Calculated properties

| Formula | Space group | Case | Method | Remark | Result |
|---|---|---|---|---|---|
| amorphous SiO2 with 4.1 nm⁻² Si-CH3 | - | one impact of a neutral 25 eV Kr atom, incident along the normal, on a line that passes 0.98 Å from H 1.2 Å above the top and 1.54 Å from H 1.4 Å above the top, slab at 0 K | r²SCAN molecular dynamics | not checked against measurements; the total energy wasn't well conserved; the error in the total energy is over a tenth of the energy lost; one trajectory, not a mean; a learned potential made the glass | KE of reflected Kr 2.06 eV; Kr energy retention on reflection 8.2 % |
| cubic In2O3 | - | substitutional carbon on the oxygen site, charge +3, spin 1/2, about C1 symmetry, nucleus: In with 6 O at 2.13 to 2.20 Å, 6.4 Å from the atom with the most spin | HSE06 | this charge is never the stable one; the isotropic part lacks core polarization | ¹¹⁵In hyperfine A-tensor eigenvalue with the smallest absolute value 64.5 MHz; A(¹¹⁵In) principal value (second largest in magnitude) 64.6 MHz; ¹¹⁵In HFC tensor principal value of greatest magnitude 70.6 MHz |
| amorphous Al2O3 with 7.2 OH groups/nm² | - | C atom (in C12H33HfN4; bonded to 2 H, N and C; C-N 1.46 Å, C-C 1.53 Å; one of 3 alike) of reacted Hf(NEtMe)4 (turned into C12H33HfN4 (with H from the slab, on O)), surface coverage 0.45 nm⁻² | HSE06 ΔSCF on r²SCAN+rVV10 geometries | not checked against measurements; one small patch, and a learned potential made the glass; the surface is metastable, as it has a lower form; other products may be lower | XPS chemical shift of C 1s vs. C bonded to 2 H, N and C in Hf(NEtMe)4(g) -0.03 eV |
| first intermediate in the aqueous cleavage of the Si-O bond of Si(OH)3-OB(OH)2 (a cluster model of borosilicate glass) by HF with H3PO4 | - | 3 further explicit waters, etchant at 1 mol/L, its parts already together, associative path; at this point: adduct | B3LYP-D4/C-PCM | - | interatomic distance r(Si-O) for the bond to the departing group 1.650 angstrom; new Si–F bond length 1.696 angstrom; angle subtended at the central atom by the added group and the leaving group 95 deg |
| reaction AlH2(hfac)* → AlH(hfac)* + H* on Al/Cu-terminated η2-CuAl(001) (axes b < c < a) | - | hfac: hexafluoroacetylacetonate | rev-vdW-DF2 | this method missed its lab check | activation energy (E_a) relative to the adsorbed reactant state 0.61 eV; E_a,app (from the gas-phase reactant) -2.77 eV |
| NiCl2 surface with (10-14) orientation | - | ligand transfer Cl* + Ga(CH3)3 → CH3* + GaCl(CH3)2, which hands CH3 to a top Ni atom (originally bonded to 5 Cl), surface area of 1.44 nm² per cell | HSE06-D3(BJ)//r²SCAN+rVV10 | not checked against measurements; its electronic state is in doubt; the product has a lower form | reaction energy at infinite separation of both reactants and products 1.46 eV; energy of the desorbed gaseous product relative to its adsorbed state 1.04 eV |
| bare RuAl(110) | - | ordered monolayer of the phosphonic acid C4H11O3P (R-PO(OH)2 → RPO3* + H2, R = butyl), 3.19 molecules per nm², 2 per cell | r²SCAN+rVV10 on rev-vdW-DF2 geometries | not checked against measurements; r2SCAN+rVV10's magnetism here may be an artefact | substrate work function before coating 4.82 eV |
| wurtzite AlN | P63mc | Ge on Al's site next to Li on Al's site, in its lowest form at each charge | DD-r²SCAN | not checked against measurements | V_rel (q = 0) 3.5 Å3; strain derivative of the formation energy in charge state 0 under tensile biaxial strain in the (001) plane -108 meV/%; minimum ∂E_form/∂ε over orientations, uniaxial tension along [100] with lateral relaxation, charge state 0 -40 meV/%; maximum ∂E_form/∂ε over orientations, uniaxial tension along [100] with lateral relaxation, charge state 0 -38 meV/% |
| regular Si-O bond near the interface of SiO2 on relaxed Si0.25Ge0.75(001) | - | 0.4 Å into the Si0.25Ge0.75 from interface 1, total charge 0, reaction: Si-O + H2 → Si-H + H-O | r²SCAN+rVV10 | one path at one site in one model; not checked against measurements | initial-state energy relative to the isolated neutral site and gas-phase H2 0.01 eV; apparent reaction barrier measured from the isolated neutral site and gaseous H2 2.22 eV |
| [Ag(C3H3N2)2]− in water | - | linear, singlet, ligand bound by 2 ring N; ligand, in any protonation state: imidazole | ωB97M-V/SMD//B3LYP-D4 with no outer waters | - | energy of the highest occupied molecular orbital -8.200 eV; E_LUMO (possibly a diffuse state) 1.116 eV; ΔG_solv (implicit solvent) -199.4 kJ/mol; dipole moment in the center-of-mass frame 2.34 D |
| loss of H⁺ from [Ta(HPO4)(OH)4(H2O)]⁻ to give [TaO(HPO4)(OH)3(H2O)]²⁻ in aqueous solution | - | ligand, in any protonation state: phosphate | r²SCAN-D4/SMD//B3LYP-D4 with 12 explicit outer waters | the same calculation in ωB97M-V/SMD missed its lab check; the method's mean absolute error on like measurements is 2.6 log units | pK_a at 25 °C 1.5 |
| ferroelectric orthorhombic HfO2 | - | complex formed by substitutional titanium on the hafnium site and an oxygen vacancy, charge -1, spin 1/2, on the O site with 4 Hf at a mean 2.18 Å, about C1 symmetry, nucleus: Ti with 6 O at 1.99 to 2.56 Å, part of the defect and with the most spin | DD-PBE0 on HSE06 geometries | not checked against measurements; the electron may be partly the host's own | ⁴⁷Ti quadrupolar coupling constant 39.5 MHz |
| α-quartz GeO2 | P3121 | Al on Ge's site next to N on O's site, in its lowest form at each charge | DD-r²SCAN | not checked against measurements | V_rel (q = 0) 9.4 Å3 |
| Al3Sc | Pm-3m | Bi on Sc's site | RPBE on r²SCAN geometries | not checked against measurements | defect formation energy of dissolved Bi, chemical potentials fixed by bulk Bi and bulk Sc 4.45 eV |
| product complex of the gas-phase silylation NbCp(CO)4 + SiH4 → Nb(SiH3)(CO)4 + CpH | - | singlet state | PW6B95-D3(BJ)//ωB97X-D3(BJ) | not checked against measurements | ΔH_298 with respect to the isolated reactants 101.7 kJ/mol |
| SiCl4 adsorbed on the Cl-precovered (8.1 nm⁻²), Si-terminated (112) surface of tetragonal MoSi2 | - | in-plane cell area 1.24 nm² | rev-vdW-DF2 | the surface itself rearranges; the layer has a lower arrangement that the search missed; may include a further rebuilding of the surface | max. Cl-Si bond length (adsorbate) 2.04 angstrom |
| wurtzite GaN | - | complex formed by substitutional arsenic on the nitrogen site and substitutional arsenic on the nitrogen site, total magnetic moment 1 μB for q = +1 and 0 μB for q = 0 | r2SCAN | such values missed their lab check | lattice relaxation energy in charge state +1, starting from the relaxed structure of charge state 0 0.46 eV; Huang–Rhys factor in charge state +1, starting from the geometry of charge state 0 17; effective phonon energy ħΩ in charge state +1, along the +1/0 configuration coordinate 21 meV; lattice relaxation energy in charge state 0, starting from the relaxed structure of charge state +1 0.55 eV; Huang–Rhys factor in charge state 0, starting from the geometry of charge state +1 19; effective phonon energy ħΩ in charge state 0, along the +1/0 configuration coordinate 23 meV |
| a-GaZnO (Ga:Zn = 1:5) | - | Zn atom (bonded to 4 O; 3.84 Å from the defect) at interstitial H (charge +1; as a hydroxyl; nearest metals Zn at 2.3 Å, Zn at 2.4 Å, Zn at 2.4 Å, Ga at 2.6 Å and Zn at 3.1 Å) | HSE06 on r²SCAN geometries | such values missed their lab check; a learned potential made the glass; includes a lasting rearrangement of the glass | C_Q(⁶⁷Zn) 18.1 MHz |
| F-43m 3C-SiC with Se impurities filling 3.12% of the C sites (N_Se = 1.5×10²¹ cm⁻³) | - | neutral dopants arranged periodically, fixed undoped r2SCAN cell, without spin-orbit interaction | LAK on r²SCAN geometries | the same calculation in HSE06 missed its lab check | rigid-band conductivity effective mass of the pure host at the same free-electron density 0.419 m0; unscreened ħω_p (undoped host, rigid bands, same electron concentration) 3.15 eV |
| bare Ir(111) | - | ordered monolayer of the phosphonic acid C11H23O3P (R-PO(OH)2 → RPO3H* + ½ H2, R = undec-10-enyl), 5.24 molecules per nm², 1 per cell | optB88-vdW on rev-vdW-DF2 geometries | not checked against measurements; a thicker slab probably binds a little more strongly | SAM formation energy per molecule vs the unfunctionalized surface and gas-phase precursor (negative if exothermic) -2.46 eV |
| Mo(110)/a-Al2O3/Mo(110) stack with 6.2 extra O atoms per nm² | - | O atom (bonded to 4 Al at 1.84 to 2.08 Å; 2.5 Å from the defect's centre; 4.4 Å into the amorphous Al2O3 from the electrode's outer plane) at an O vacancy (3.7 Å into the amorphous Al2O3 from the electrode's outer plane) in a stack | LAK ΔSCF on r²SCAN geometries | atoms' shifts narrowly missed their lab check; one small model of the interface; the stack has a lower, rebuilt form | E_B(O 1s, with defect) − E_B(O 1s, same atom without defect) 0.04 eV |
| O_i near the Al2O3/GaN(0001) interface | - | 2.2 Å into the GaN from interface 1, the Ga face, (0001), of GaN against Al2O3, bonded to 4 Ga at charge +2, bonded to 3 Ga at charge -2, Fermi level at the VBM of GaN, against O2 molecules | HISS | one site in one model; includes a wider rearrangement of the stack; the defect moves or rebonds away from this site; not checked against measurements | formation energy (q = +2) -2.52 eV |
| wurtzite-type Al0.67Sc0.33N(0001) capacitor with Ti-terminated TiN(111) electrodes at zero bias | - | 8 cation planes thick, ordered alloy with zigzag chains of the rarer cation, rock-salt TiN strained to fit the film, abrupt single-domain model, with Hf in place of all the outermost cations at its top interface | PBEsol on r²SCAN+rVV10 geometries | not checked against measurements; the electrode is strained by up to 5.6%; such voltages were far off in lab checks, mostly with the wrong sign | built-in bias from the top-minus-bottom electron barrier difference at zero electric displacement -0.30 V |
| low-density amorphous structure of InGaZnO4 at 5.53 grams per cubic centimetre | - | Zn atom (neighbours O at 1.90 and 1.96 Å; H at 1.55 Å; nearest metal Zn at 2.98 Å; 1.55 Å from the defect) at an O vacancy holding two H (charge 0; as two H on metals; the missing O was bonded to 3 In and 1 Ga; nearest metals Ga at 1.9 Å, In at 2.3 Å, In at 2.4 Å, In at 2.8 Å and Zn at 3.3 Å) | HSE06 on r²SCAN geometries | such values missed their lab check; a learned potential made the glass; includes a lasting rearrangement of the glass | C_Q(⁶⁷Zn) 47.6 MHz; quadrupolar asymmetry parameter η_Q 0.80 |